Compound  Symmetry  System  Method  Remark  Result
ScAg2Ga  P4/mmm  -  HSE12  -  lowest optical phonon frequency at Γ (imaginary shown as negative) 82.93 1/cm
FrRb2TaO4  I-42m, no. 121  under biaxial strain of +2% in the (001) plane  r2SCAN+D3(BJ)-ATM  -  calculated smallest direct gap 3.943 eV
PdNi5  Cmmm, no. 65  -  PBEsol  -  longitudinal sound velocity vl (polycrystalline) 5.973 km/s; transverse sound velocity vt of the polycrystalline aggregate 3.154 km/s; Debye temperature from elastic wave velocities 469.8 K
KGaTe2  I4/mcm, no. 140  -  SCAN  doubtful: it includes the strain energy of another functional's geometry  enthalpy of formation -0.8 eV per atom
LaBiAl2O6  R3, no. 146  -  r²SCAN  -  mean atomic volume 11 Å³/atom
YScV2O8  I-4, no. 82  under biaxial strain of -0.75% in the (001) plane  DD-r2SCANH  -  calculated smallest direct gap 4.721 eV
LaZnInGa2  Imm2, no. 44  -  PBEsol  -  resistivity ρ at 300 K 23 uOhm cm
V2Sn  I4/mmm, no. 139  -  r²SCAN  -  enthalpy of formation -0.1 eV per atom